Calculated properties

- SnHf2 (I4/mmm): MACE-MPA-0 (machine-learned potential) (remark: without LO-TO splitting) highest phonon wavenumber at q = 0 (without LO–TO splitting) 120 cm⁻¹
- GaNiRuMn (I-4m2): PET-OMat-S (machine-learned potential) cell volume per atom 13 A^3/atom
- BeZnGe2As4 (I-4): r²SCAN+D3(BJ) (remark: doubtful: it includes the strain energy of another functional's geometry) formation energy -0.2 eV/atom
- MgZn2S3 (P3m1), at 1 GPa: PBEsol cell volume per atom 20 A^3/atom
- Pt2Sn3S8Se2 (P3m1), -1.5% uniaxial strain along [11-20]: HSE06+D3(BJ) calculated smallest direct gap 2.076 eV, strain energy per atom 2.165 meV per atom, applied uniaxial stress (σ > 0 for tension) -2.274 GPa
- ThCs2I2Br4 (C2/m): PET-OMat-S (machine-learned potential) cell volume per atom 46 A^3/atom
- GaRbGeBr2Cl4 (C2): PBEsol (remark: doubtful: the cell and its end members may not have kept one structure) ΔH_mix relative to RbGaGeBr6 (P312) and RbGaGeCl6 (P312) -0.660 meV per atom
- GaB3Sb3As (Pmm2): r2SCAN calculated bandgap 0.6 eV